Q: What does DFT-r2SCAN give for tetragonal Au3Li [#123]?
A: The ρ_0 × λ (∥ c) is 14.62 10⁻¹⁶ Ω m².

Q: What does DFT-r2SCAN give for trigonal Lu3N2 [#164] (same cell size and shape as Sc3N2)?
A: The ρ_0 × λ (∥ c) is 66.92 10⁻¹⁶ Ω m².

Q: What does DFT-r2SCAN give for tetragonal LaAu4 [#139]?
A: The ρ_0 × λ (∥ c) is 19.89 10⁻¹⁶ Ω m².

Task: estimate the DFT-r2SCAN result for hexagonal Sc2S [#194] (same cell size and shape as Sc2Se).
Answer: ρ_0 × λ (∥ c) 8.007 10⁻¹⁶ Ω m²

Task: estimate the DFT-PBEsol result for tetragonal Mg3Zr [#123].
Answer: ρ_0 × λ (∥ c) 30.70 10⁻¹⁶ Ω m²

Task: estimate the DFT-r2SCAN result for tetragonal SrNiGaGe2 [#107] (same cell size and shape as SrNiSnGe2).
Answer: ρ_0 × λ (∥ c) 17.41 10⁻¹⁶ Ω m²

Task: estimate the DFT-r2SCAN result for BaPdNiSi [R3m] (on the lattice of BaPdNiGa).
Answer: ρ_0 × λ (∥ c) 156.0 10⁻¹⁶ Ω m²

Task: estimate the DFT-r2SCAN result for KAu2P2 [I4/mmm] (on the lattice of KRh2P2).
Answer: ρ_0 × λ (∥ c) 22.22 10⁻¹⁶ Ω m²

Q: What does DFT-r2SCAN give for BaZn [R-3m]?
A: The ρ_0 × λ (∥ c) is 57.87 10⁻¹⁶ Ω m² and the E − E(CsCl-type) is -40.45 meV/atom.

Task: estimate the DFT-r2SCAN result for tetragonal SrMgZnAl2 [#119] (same cell size and shape as SrMgZnGa2).
Answer: ρ_0 × λ (∥ c) 11.28 10⁻¹⁶ Ω m²

Q: What does DFT-r2SCAN give for tetragonal CdLaZnIn2 [#119]?
A: The ρ_0 × λ (∥ c) is 23.50 10⁻¹⁶ Ω m².

Task: estimate the DFT-PBEsol result for Ta2Pt2In [I4/mmm].
Answer: ρ_0 × λ (∥ c) 26.86 10⁻¹⁶ Ω m²

Task: estimate the DFT-PBEsol result for hexagonal CdGa [#187].
Answer: ρ_0 × λ (∥ c) 8.020 10⁻¹⁶ Ω m²

Task: estimate the DFT-r2SCAN result for tetragonal LaIr2Al2 [#139] (same cell size and shape as LaIr2Ga2).
Answer: ρ_0 × λ (∥ c) 8.498 10⁻¹⁶ Ω m²

Task: estimate the DFT-r2SCAN result for trigonal LaAu2ZnGe2 [#164].
Answer: ρ_0 × λ (∥ c) 14.59 10⁻¹⁶ Ω m²

Task: estimate the DFT-PBEsol result for tetragonal MgLa2InN [#123].
Answer: ρ_0 × λ (∥ c) 36.95 10⁻¹⁶ Ω m², ν_H 0.244, longitudinal sound velocity v_l (polycrystalline) 4.629 km s⁻¹, shear sound speed (polycrystalline) 2.693 km s⁻¹ and θ_D from the mean sound velocity 312.0 K